PdGe<sub>14</sub>Si<sub>17</sub> (Pm); r2SCAN; formation energy: 0.03 eV per atom